Computed values

crystal, space group, method, magnetization M [μB per atom]
orthorhombic Al1 Mg1 N4 Ta1 W1, "Pmn21, no. 31", r2SCAN meta-GGA, 0.00